Simulation summary

We ran HISS on the point defect Au_{Si} in 3C-SiC [F-43m, cubic] (net spin 2 μB at charge -1 and 1 μB at charge -2) (remark: the spin is unsure) and found that its ΔQ (-1/-2) is 0.99 amu^½ Å and its maximum atomic displacement between charge states -1 and -2 is 0.05 angstrom.
When oxygen interstitial near the heterointerface of an amorphous Al₂O₃ film on amorphous InGaZnO₄ (3.0 Å into the amorphous InGaZnO4 from interface 2, bonded to 1 In + 1 O + 1 Zn at charge 0, bonded to 1 Al + 2 In + 1 Zn at charge -2) is calculated with HSE06 (remark: one site in one model; a metastable level; the glass itself may hold the carrier; not converged with the cell's size; its depth differs with its charge; this method missed its lab check; includes rebonding), the ΔQ (0/-1) is 21.0 amu^½ Å.
We ran HSE06 on V_Si near the Si₃N₄/Si(001) interface (3.8 Å into the Si from interface 1, at a site bonded to 4 Si) (remark: one site in one model; the defect moves or rebonds away from this site; includes a wider rearrangement of the stack; the carrier is trapped on other atoms nearby; not converged with the cell's size; this method missed its lab check; includes rebonding) and found that its ΔQ (+2/0) is 18.1 amu^½ Å.
We ran HSE06 on the point defect Na_{Ga} in cubic GaAs (net spin 1 μB at charge -1 and 0 μB at charge -2) and found that its ΔQ (-1/-2) is 5.18 amu^½ Å and its maximum atomic displacement between charge states -1 and -2 is 0.45 angstrom.
When the point defect Cr_{Sn} in rutile SnO₂ (net spin 2 μB at charge 0 and 3 μB at charge -1) is calculated with DD-r²SCAN, the ΔQ (0/-1) is 1.09 amu^½ Å and the maximum atomic displacement between charge states 0 and -1 is 0.10 angstrom.
We ran HSE06 on substitutional aluminum (Al_Hf) near the interface in an amorphous HfO₂-on-Al₂O₃ stack, both layers amorphous (5.5 Å into the amorphous HfO2 from interface 2, at a site bonded to 6 O) (remark: one site in one model; involves a charge at which the stack's own anions bond to each other; this method missed its lab check; includes rebonding) and found that its ΔQ (+1/-1) is 12.1 amu^½ Å.
When B on Si's site next to interstitial Cu in α-quartz SiO2 [P3221] (net spin 1 μB at charge +1 and 0 μB at charge 0) is calculated with DD-r²SCAN, the ΔQ (+1/0) is 6.24 amu^½ Å and the maximum atomic displacement between charge states +1 and 0 is 0.64 angstrom.
We ran HSE06 on an O vacancy near the interface of HfO₂/SiO₂ on Si(001) (2.3 Å into the amorphous SiO2 from interface 3, the second interface of SiO2 with HfO2, at a site bonded to 2 Si) (remark: one site in one model; one charge is only metastable; not converged with the cell's size; this method missed its lab check; includes rebonding) and found that its ΔQ (+1/0) is 23.9 amu^½ Å.
We ran HSE06 on boron interstitial close to the SiO₂/Si₃N₄ interface (1.1 Å into the amorphous Si3N4 from interface 2, bonded to 1 N + 2 O at charge +3, bonded to 1 N + 1 O + 1 Si at charge -1) (remark: one site in one model; includes a wider rearrangement of the stack; not converged with the cell's size; this method missed its lab check; includes rebonding) and found that its ΔQ (+1/-1) is 10.2 amu^½ Å.
We ran r²SCAN on interstitial N in α-Al2O3 [R-3c] (net spin 1 μB at charge +2 and 2 μB at charge +1) (remark: the same atoms are lower as another defect) and found that its ΔQ (+2/+1) is 3.56 amu^½ Å and its maximum atomic displacement between charge states +2 and +1 is 0.57 angstrom.
We ran HISS on the point defect Re_{Mo} in 2H-MoS₂ (net spin 0 μB at charge +1 and 1 μB at charge 0) and found that its ΔQ (+1/0) is 2.29 amu^½ Å and its maximum atomic displacement between charge states +1 and 0 is 0.12 angstrom.
When the point defect S_{C} in C [Fd-3m, cubic] (net spin 1 μB at charge +1 and 0 μB at charge 0) is calculated with HSE06, the ΔQ (+1/0) is 1.79 amu^½ Å and the maximum atomic displacement between charge states +1 and 0 is 0.18 angstrom.
When interstitial oxygen near the interfaces of SiO₂ with the two polar faces of GaN (5.1 Å into the GaN from interface 2, the N face, (000-1), of GaN against SiO2, bonded to 4 Ga at charge +2, bonded to 3 Ga at charge -2) is calculated with HSE06 (remark: one site in one model; this method missed its lab check; includes rebonding), the ΔQ (0/-2) is 9.3 amu^½ Å.
We ran HSE06 on interstitial H near the interfaces of the Si(001)/SiO₂/ZrO₂ stack (0.7 Å into the amorphous SiO2 from interface 2, the first interface of SiO2 with ZrO2, bonded to 1 O at charge +1, bonded to 2 Zr at charge -1) (remark: one site in one model; one charge is only metastable; the H stays a proton, with its electrons on the stack's own atoms; its depth differs with its charge; this method missed its lab check; includes rebonding) and found that its ΔQ (0/-1) is 8.3 amu^½ Å.
When P on Si's site next to interstitial O in β-Si3N4 [P63/m] (net spin 1 μB at charge -2 and 0 μB at charge -3, in a metastable form at charge -2) is calculated with HSE06 (remark: it has rearranged away from the named sites; one charge is never the lowest (negative U)), the ΔQ (-2/-3) is 1.78 amu^½ Å and the maximum atomic displacement between charge states -2 and -3 is 0.28 angstrom.
We ran HSE06 on the point defect Nᵢ in m-ZrO₂ (net spin 1 μB at charge -2 and 0 μB at charge -3) (remark: one charge is never the lowest (negative U)) and found that its ΔQ (-2/-3) is 5.56 amu^½ Å and its maximum atomic displacement between charge states -2 and -3 is 0.45 angstrom.